Simulation summary

AlSb (aluminum antimonide) [F4̄3m], V_Sb at the Al core of the 30° Shockley partial dislocation, Burgers vector 1/6⟨112⟩, line along ⟨110⟩, glide plane (111), core structure: glide set, with its core atoms paired along the line, one defect per 17.5 Å of line; dielectric-dependent r2SCAN hybrid on r2SCAN geometries (remark: the same calculation in r2SCAN missed its lab check in Si; includes the potential of a charged line, which depends on the cell); dislocation binding energy of the defect with charge -1, positive if attractive: 1.04 eV
Ruddlesden-Popper Sr4Ti3O10 with 4 Ba for Sr in 2 formula units, lowest arrangement found, stress-free, space group I4/mmm, the ideal Ruddlesden-Popper cell's axes a ≤ b; DFT (LDA) (remark: the same calculation in PBEsol on the r2SCAN+rVV10 structure missed its lab check); optical relative permittivity parallel to a: 5.95; high-frequency dielectric constant along b: 5.95; optical-frequency dielectric constant for E ∥ c: 5.66
W(110)/w-Al₀.₆₇Sc₀.₃₃N(0001)/W(110) capacitor in short circuit, 8 cation planes thick, ordered alloy with zigzag chains of the rarer cation, bcc W strained to fit the film, abrupt single-domain model, with 1 N added for each outermost cation at its top interface, polarized toward the top interface; r2SCAN+rVV10 (remark: not checked against measurements); electron barrier shift ΔΦ_e at the upper interface (nonstoichiometric minus stoichiometric): 0.43 eV
α-quartz SiO2 [P3221], S on O's site next to a vacancy of O, charge +1, spin 1/2, about C1 symmetry, nucleus: Si with 2 O at 1.61 to 1.63 Å and 1 S at 2.10 Å, with the most spin; r2SCAN on HSE06 geometries (remark: this charge is never the stable one); atomic spin population (Voronoi partitioning): 0.661 electrons
hydrogen replacing one silicon atom 2.3 Å beneath the tetragonal MoSi₂(110) surface terminated by molybdenum and silicon, H sits at the side of the vacancy, whose formation is included; rev-vdW-DF2; Δz of H from the topmost clean-surface atoms (positive outward): -1.43 angstrom; off-site displacement of H: 0.85 angstrom; closest hydrogen–molybdenum contact distance: 1.72 angstrom; closest hydrogen–silicon contact distance: 1.88 angstrom; atoms-in-molecules (AIM) charge of hydrogen: -0.28 e; max. host atom displacement: 0.27 angstrom
hexagonal lanthana [P3̄m1], Oᵢ-Oᵢ, charge -2, at a 6-fold site of O, C1 symmetry; HSE06 at r2SCAN's lattice; d_min(O–O) at the defect (cell of 70 lattice sites, single k-point): 1.433 angstrom; average distance of 3 La neighbors from the defect's O closest to La, 70-site supercell with one k-point: 2.575 angstrom
fluorinated (101) surface of anatase TiO₂ carrying 5.2 terminal (singly bonded) and 5.2 bridging F per nm², Si atom (in H2ISi; bonded to 2 H and I, and to F of the surface) of reacted SiH2I2 (split into FH2ISi (with F from the slab, with no bond to the surface) and I (on Ti)), coverage 0.86 per nm²; r2SCAN ΔSCF on r2SCAN+rVV10 geometries (remark: its lab check passed, but had no case like this; other products may be lower); binding energy E_b of the silicon 2p3/2 level with respect to the vacuum level of the surface without adsorbates (calibrated to one measured line): 108.09 eV
Mo(PhMe)2 adsorbed on Mo(110) precovered with 9.1 O per nm², 1.75 nm² cell; r2SCAN+rVV10//rev-vdW-DF2 (remark: the same calculation in rev-vdW-DF2 missed its lab check on clean surfaces; includes a transfer of charge that depends on the cell, and is probably overstated); E_ads (negative if bound): -1.87 eV
amorphous ternary oxide containing gallium and zinc in a mole ratio of 5 to 1, O atom (bonded to 2 Ga and 1 Zn; 3.36 Å from the defect) at an O vacancy holding one H (charge -1; as H on metal; the missing O was bonded to 3 Ga; nearest metals Ga at 1.6 Å, Ga at 2.1 Å, Ga at 2.2 Å, Zn at 3.2 Å and Ga at 3.6 Å); HSE06 on r2SCAN geometries (remark: such values missed their lab check; a learned potential made the glass; metals trap two of the electrons; the sign means little, as η is near 1); ¹⁷O quadrupolar coupling constant C_Q: 5.15 MHz
Ru(0001), with a quarter layer of O in hcp hollows (2×2), surface Ru atom (bonded to O and 9 Ru, and to O of the adsorbate; 1.1 Å below the adsorbate-free surface's top heavy atom) beside intact adsorbed (3-aminopropyl)triethoxysilane, coverage 0.57 per nm²; RPBE ΔSCF on r2SCAN+rVV10 geometries (remark: its lab check passed, but had no case like this); Ru 3d5/2 binding energy (referenced to the Fermi level, calibrated to one measured line): 280.12 eV; ruthenium 3d5/2 core-electron binding energy shift (ΔCEBE) from the same level in the substrate: 0.12 eV
gas-phase ion-pair formation e⁻ + Ti(NMe2)(OH) → Ti(OH)⁻ + NMe2⁺ (rearranged) + e⁻; PBE0-D3(BJ)//ωB97X-D3(BJ) (remark: not checked against measurements); minimum energy thermochemically required for the reaction at 0 K: 8.74 eV
an O vacancy with added 2 H near the interface of amorphous Al2O3 on amorphous SiO2, 2.6 Å into the amorphous Al2O3 from interface 1; hybrid DFT (HSE06) (remark: one site in one model; a nearby site is lower; a lower state of another sort isn't counted; a lower structure may be missing; the passivant doesn't stay bonded at the defect; includes a wider rearrangement of the stack; not checked against measurements); defect passivation energy, H₂ molecule reference, mid-gap Fermi level of amorphous Al₂O₃ (negative = energy released): -1.17 eV
a-SiO₂/a-InGaZnO₄ stack (model 2), In atom (bonded to 5 O at 2.04 to 2.44 Å and 1 F at 2.30 Å; bonded to the added F; 1.3 Å into the amorphous InGaZnO4 from the interface) at an O vacancy with added F (charge +1; 0.5 Å into the amorphous SiO2 from the interface) in a stack; HSE06 ΔSCF (remark: atoms' shifts narrowly missed their lab check; one small model of the interface; includes a wider rearrangement of the stack); In 3d binding energy shift with respect to the same atom without the defect: 0.77 eV
amorphous 4:1:1 indium-gallium-zinc oxide, Ga atom (with a share of the trapped electrons; neighbours O at 1.86, 1.91 and 1.92 Å; nearest metal Zn at 2.41 Å; 1.97 Å from the defect) at an O vacancy (charge 0; the missing O was bonded to 2 In, 1 Ga and 1 Zn; nearest metals Zn at 1.7 Å, Ga at 2.0 Å, In at 2.4 Å, In at 2.6 Å and Ga at 3.2 Å); DFT (r2SCAN) (remark: a learned potential made the glass); defect-induced increase in the s-electron population of the atom's sphere: 0.09
O vacancy holding one H in amorphous In-Sc oxide (In:Sc = 5:1), Fermi level at the conduction band minimum, against ½O2 and ½H2; HISS (remark: a learned potential made the glass; not checked against measurements); standard deviation of the defect formation energy across sites (q = +1): 0.27 eV
amorphous ternary oxide containing indium and zinc in a mole ratio of 1 to 1, Zn atom (bonded to 4 O; 3.45 Å from the defect) at interstitial H (charge +1; as a hydroxyl; nearest metals In at 2.6 Å, In at 2.7 Å, In at 2.7 Å, In at 2.8 Å and In at 2.9 Å); DFT (r2SCAN) (remark: not checked against measurements; a learned potential made the glass; without the cell's charged background, about 0.2 eV higher per unit of positive charge; with the core hole its sign may differ); Zn 1s binding energy shift in the initial-state approximation, relative to the Zn mean in the pristine film: 0.05 eV; Zn 1s binding energy shift without final-state effects, relative to the same atom in the absence of the defect: 0.05 eV